Simulation summary

Within GGA-PBE, a (11-20)-oriented Ga3SbAs2 surface [P3m1] (8.4 Å thick) is found to have a VBM depth below vacuum of 4.8 eV. a (010)-oriented InGaAlN3 surface [Cm] (4.9 Å thick) was studied in GGA-PBE, where its VBM depth below vacuum equals 5.2 eV. A 2D sheet of ordered Mg0.5Cd0.5Cl2 [C2/m] (1L nanosheet) was studied in WC, where its VBM depth below vacuum equals 7.9 eV. A sheet of Sb2SSeTe [R3m] (1 layer) was studied in PBE+D3(BJ) (remark: doubtful), where its VBM depth below vacuum equals 4.9 eV. Neutral antisite antimony on the bismuth sublattice (Sb_{Bi}) (next to 4 Se and 2 Te) in a sheet of Bi2InSbTe3Se3 (20-site supercell) was studied in PBE+D3, where its VBM depth below vacuum equals 5.4 eV. a (10-10)-oriented wurtzite boron nitride surface (8.8 Å thick) was studied in MS2, where its VBM depth below vacuum equals 6.5 eV. Within LAK, a 2D sheet of AgBiCl4 is found to have a VBM depth below vacuum of 6.5 eV. Within PBE+D3(BJ), a sheet of Cu2WS2Se2 [Cmm2] (2 layers) (remark: doubtful) is found to have a VBM depth below vacuum of 5.6 eV. Within r2SCAN+rVV10, a (110)-oriented zinc-blende scandium(III) nitride surface (8.6 Å thick) is found to have a VBM depth below vacuum of 3.7 eV. A 2D sheet of SnBiSbTe4 [R3m] (2-layer-thick film) was studied in r2SCAN+rVV10 (remark: doubtful), where its VBM depth below vacuum equals 5.0 eV. Within WC, the (001) facet of clausthalite (lead monoselenide) (12.3 Å thick) is found to have a VBM depth below vacuum of 4.4 eV. A 2D sheet of WMoSO3 was studied in revPBE (remark: doubtful), where its VBM depth below vacuum equals 5.0 eV. Within r²SCAN, a (010)-oriented ferroelectric sodium nitrite surface (10.8 Å thick) is found to have a VBM depth below vacuum of 6.6 eV. Within revPBE, the (11-20) surface of NaCrSe2 [R-3m] (7.6 Å film) is found to have a VBM depth below vacuum of 4.1 eV. The (010) surface of Mg2Hg2ZnTe5 [Cm] (9.0 Å film) was studied in r²SCAN, where its VBM depth below vacuum equals 5.6 eV. A 2D sheet of WSTe [P6_3mc] (1L nanosheet) was studied in PBE+D3(BJ) (remark: doubtful), where its VBM depth below vacuum equals 4.4 eV. a (11-20)-oriented ilmenite-type lithium metaarsenate surface (4.8 Å thick) was studied in revPBE+D3(BJ), where its VBM depth below vacuum equals 7.5 eV. A 2D sheet of Bi3SbTe6 [Pm] (2-layer-thick film) was studied in r2SCAN+D3(BJ) (remark: doubtful), where its VBM depth below vacuum equals 5.0 eV. Within GGA-PBE, a (010)-oriented M-type lutetium orthotantalate surface (5.4 Å thick) is found to have a VBM depth below vacuum of 7.1 eV. Within PBE+D3(BJ), a 2D sheet of Hf2ZrS3Se3 [Cm] (1L nanosheet) is found to have a VBM depth below vacuum of 5.8 eV. Within GGA-PBEsol, a (0001)-oriented alpha-quartz silicon(IV) oxide surface [P3_221] (5.5 Å thick) is found to have a VBM depth below vacuum of 8.3 eV. In experiments on SiO2 (amorphous), the ionisation energy is 9.4 eV. Within rev-vdW-DF2, a 2D sheet of PtSSe [C2/m] (2-layer-thick film) is found to have a VBM depth below vacuum of 5.5 eV. A 2D sheet of diindium pentatelluride (In2Te5) [Cmc2_1] (2-layer-thick film) was studied in PBE+D3, where its VBM depth below vacuum equals 4.9 eV. Within GGA-PBEsol, a (110)-oriented germanium-IV surface (slab thickness 4.9 Å, H-passivated) is found to have a VBM depth below vacuum of 4.8 eV.